DFT results

r2SCAN+SOC predicts that holes in alpha-As2Te3 (space group C2/m) (remark: The undoped crystal's own electrons and holes change the coefficient by 10 μV/K or more up to 10¹⁹ per cm³ at 600 K and up to 10²⁰ at 900 K, and the second set's often at heavier doping and lower temperature too. Those values, of which some even have their sign reversed, hang on the gap, and on giving electrons and holes the same relaxation time. r2SCAN usually makes a gap too narrow. HSE06 gives these bands a gap of 0.58 eV) has a peak τ-scaled power factor σS²/τ at 300 K of 13 ×10¹⁰ W/(m K² s), a peak τ-scaled power factor σS²/τ at 600 K of 31 ×10¹⁰ W/(m K² s) and a peak τ-scaled power factor σS²/τ at 900 K of 46 ×10¹⁰ W/(m K² s).
HSE06+SOC predicts that electron carriers in Cs2Pt (space group P63/mmc) has a peak τ-scaled power factor σS²/τ at 300 K of 49 ×10¹⁰ W/(m K² s), a peak τ-scaled power factor σS²/τ at 600 K of 96 ×10¹⁰ W/(m K² s) and a peak τ-scaled power factor σS²/τ at 900 K of 120 ×10¹⁰ W/(m K² s).
r2SCAN+SOC predicts that electrons in BeSnAsP (space group Cc) (remark: The undoped crystal's own electrons and holes change the coefficient by 10 μV/K or more up to 10¹⁸ per cm³ at 900 K, and the second set's often at heavier doping and lower temperature too. Those values hang on the gap, and on giving electrons and holes the same relaxation time. r2SCAN usually makes a gap too narrow. HSE06 gives these bands a gap of 1.34 eV) has a peak τ-scaled power factor σS²/τ at 300 K of 8.1 ×10¹⁰ W/(m K² s), a peak τ-scaled power factor σS²/τ at 600 K of 36 ×10¹⁰ W/(m K² s) and a peak τ-scaled power factor σS²/τ at 900 K of 77 ×10¹⁰ W/(m K² s).
r2SCAN+SOC predicts that hole carriers in Hg2CdTe2S (space group Cmc21) (remark: The undoped crystal's own electrons and holes change the coefficient by 10 μV/K or more up to 10¹⁸ per cm³ at 300 K, up to 10¹⁹ at 600 K and up to 10²⁰ at 900 K, and the second set's often at heavier doping and lower temperature too. Those values, of which some even have their sign reversed, hang on the gap, and on giving electrons and holes the same relaxation time. r2SCAN usually makes a gap too narrow. HSE06 gives these bands a gap of 0.47 eV) has a peak τ-scaled power factor σS²/τ at 300 K of 4.8 ×10¹⁰ W/(m K² s), a peak τ-scaled power factor σS²/τ at 600 K of 13 ×10¹⁰ W/(m K² s) and a peak τ-scaled power factor σS²/τ at 900 K of 23 ×10¹⁰ W/(m K² s).